* Ag8Zn2Ga in C2/m, (001) surface, 12.2 Å film: HSEsol calculated band gap 0.00 eV
* strontium nickel aluminum germanide (Sr$_{3}$NiAl$_{3}$Ge$_{2}$) in P31m, neutral germanium vacancy defect, 27-atom supercell, referenced to the pure elements: HSE06 (remark: doubtful: it includes the strain energy of another functional's geometry) formation energy 0.65 eV
* C54 titanium digermanide(001) surface, t$_{film}$ = 6.5 Å: LDA density of states within about 0.2 eV of the Fermi level 1.060 states/eV per atom
* rock-salt InAs in Fm-3m, (110) surface, 12.0 Å film: PET-MAD-S 1.6 (machine-learned potential) surface energy 0.60 J/m2; vs experiment: InAs (F-43m): surface energy = 0.43 J/m² (single crystal, (110) face, indentation)
* Ti-Ta-Ir compound TiTaIr$_{2}$ in P4/mmm, (110) surface plane, t$_{film}$ = 6.1 Å: HISS calculated band gap 0.00 eV
* Ca-Ag compound Ca$_{2}$Ag in P-62m: r²SCAN volume 30.7 Å³/atom
* Ga4Al2P3As3 in P-4m2, Se substituting for P (next to 4 Ga), 8.33% Se: r²SCAN lattice constant a 3.959 Å, lattice constant c 16.63 Å, mean distance from the doped site to its 4 nearest neighbours 2.544 Å, change in volume per atom 0.859 %
* indium tin antimonide (InSnSb) in P3m1, (11-20) surface plane, t$_{film}$ = 6.4 Å: LDA density of states within about 0.2 eV of the Fermi level 0.290 states/eV per atom
* ScZrBi in P4/nmm: LDA density of states within about 0.2 eV of the Fermi level 0.970 states/eV per atom
* barium magnesium oxide (BaMgO$_{2}$) in Pnma, (001) surface plane, t$_{film}$ = 12.0 Å: vdW-DF electron affinity 1.37 eV
* B2 Ba1 O7 Sb2 in R32, mercury at the boron position, site fraction 1/6: r2SCAN+D3(BJ)-ATM substitution energy 7.46 eV
* indium aluminum oxide (InAlO$_{3}$) in Pnma, (100) surface plane, t$_{film}$ = 5.2 Å: HSE06 ionization energy 7.25 eV
* platinum tantalum selenide (PtTa$_{2}$Se$_{6}$), neutral tantalum vacancy defect in a sheet, 27-atom supercell: BEEF-vdW density of states within about 0.4 eV of the Fermi level 0.229 states/eV per atom
* MgCu2I4 in I-42m: GFN1-xTB (tight binding) bulk modulus 20 GPa
* Ir-Pt compound Ir$_{5}$Pt in Cmmm, (010) surface plane, t$_{film}$ = 17.3 Å: vdW-DF-cx work function 5.28 eV
* Sr-Sn compound SrSn$_{2}$ in P-3m1: r²SCAN lattice constant a 4.583 Å, lattice constant c 5.460 Å
* indium mononitride in F-43m, yttrium at the indium position, site fraction 1/16: PET-OMat-S (machine-learned potential) substitution energy -3.04 eV
* Ca2 Li1 N1 Se1 in P4/mmm, neutral antisite lithium on the calcium sublattice, 40-atom supercell: PBEsol (remark: doubtful) net spin moment of the cell 0.328 μB, largest spin moment on one atom 0.064 μB
* ReCr2O6 in P42/mnm, (100) surface, 6.7 Å film: PBEsol calculated band gap 0.00 eV
* ruthenium boride (Ru$_{2}$B$_{3}$) in P6$_{3}$/mmc, chromium at the ruthenium position, site fraction 1/16: MACE-MPA-0 (machine-learned potential) substitution energy 0.47 eV
* N4 O1 Sr8(001) surface in F-43m, t$_{film}$ = 16.2 Å: PBEsol surface energy 0.46 J/m2
* ordered Hg$_{0.2}$Zn$_{0.8}$Te in Cm, aluminum at the zinc position (site 2 of 4), site fraction 1/12: SevenNet-0 (machine-learned potential) substitution energy 0.00 eV
* ordered Zr$_{0.5}$Ti$_{0.5}$F$_{3}$ in R-3m: PBEsol lattice constant a 5.742 Å, lattice constant c 14.06 Å
* NaNiAsO4 in P-1: r2SCAN+rVV10 largest spin moment on one atom 1.686 μB